{"formula": "Gd3YO6", "sg": "R-3", "xc": "r2SCAN, with HSE06's ε∞", "maximum zone-center phonon frequency with LO-TO splitting [cm⁻¹]": 614}
{"formula": "CaHoV2O6", "sg": "P21", "xc": "r2SCAN+U, with HSE06's ε∞", "maximum zone-center phonon frequency with LO-TO splitting [cm⁻¹]": 755, "greatest of the three principal refractive indices": 2.40}